HSE06 gives Cs2BaF4 (I-42d) a calculated energy band gap of 8.13 eV.
r2SCAN predicts that BeCN₂ (I-4m2) has a calculated energy band gap of 4.14 eV.
r2SCAN gives BaO₈Pb₂Te (C2/m) a calculated energy band gap of 1.38 eV.
HSE06 gives kermesite (Sb2OS2) (P-1) a calculated energy band gap of 1.96 eV.